First-principles data

At the r²SCAN level, tetragonal BaMg2ZnSi in I4mm shows a dNN(Zn–Si) of 2.53 Å, a dNN(Mg–Si) of 2.80 Å and a dNN(Ba–Si) of 3.48 Å.

According to r2SCAN+U+rVV10, triclinic KTiI3 in P1 has a dNN(Ti–I) of 2.92 Å and a dNN(K–I) of 3.46 Å.

According to r2SCAN+U+rVV10, MnICl in P21/m has a dNN(Mn–Cl) of 2.55 Å and a dNN(Mn–I) of 2.87 Å.

According to r2SCAN+U, triclinic Li9Co7O16 in P-1 has a dNN(Co–O) of 1.83 Å and a dNN(Li–O) of 1.99 Å.

According to r²SCAN, triclinic LiLa5Si4ON10 in P1 has a dNN(Si–O) of 1.65 Å, a dNN(Si–N) of 1.71 Å, a dNN(Li–N) of 1.98 Å, a dNN(La–N) of 2.42 Å and a dNN(La–O) of 2.42 Å.

According to r²SCAN, orthorhombic MnAg2Au in Pmm2 has a dNN(Mn–Au) of 2.74 Å and a dNN(Ag–Ag) of 2.82 Å.

According to r2SCAN+rVV10, triclinic C12H15ClN4O7 in P-1 has a dNN(C–Cl) of 1.72 Å.

According to r²SCAN, monoclinic SrCaTi2Ge2O10 in P21 has a dNN(Ge–O) of 1.75 Å, a dNN(Ti–O) of 1.80 Å, a dNN(Ca–O) of 2.32 Å and a dNN(Sr–O) of 2.43 Å.

According to r²SCAN, rhombohedral Zr3NbFe8 in R3m has a dNN(Fe–Fe) of 2.47 Å, a dNN(Zr–Fe) of 2.88 Å and a dNN(Nb–Fe) of 2.90 Å.

At the r²SCAN level, orthorhombic PdZn3 in Pmmn shows a dNN(Zn–Zn) of 2.62 Å and a dNN(Pd–Zn) of 2.64 Å.

At the r2SCAN+U level, rhombohedral MnNpBr6 in R-3 shows a dNN(Mn–Br) of 2.70 Å and a dNN(Np–Br) of 2.78 Å.

According to r²SCAN, hexagonal Sc2ZrB6 in P6/mmm has a dNN(B–B) of 1.82 Å, a dNN(Sc–B) of 2.53 Å and a dNN(Zr–B) of 2.54 Å.

According to r²SCAN, AgCuF3 in P21/c has a dNN(Cu–F) of 1.88 Å and a dNN(Ag–F) of 2.36 Å.

At the r2SCAN+rVV10 level, orthorhombic Na2SrZnSb2 in Pmc21 shows a dNN(Zn–Sb) of 2.76 Å, a dNN(Na–Sb) of 3.05 Å and a dNN(Sr–Sb) of 3.27 Å.

At the r²SCAN level, Zr4AsP2 in Cmcm shows a dNN(Zr–P) of 2.50 Å and a dNN(Zr–As) of 2.71 Å.

At the r²SCAN level, Y2MgPd5Zn2 in P4/mbm shows a dNN(Pd–Zn) of 2.50 Å, a dNN(Y–Zn) of 2.77 Å and a dNN(Mg–Pd) of 2.82 Å.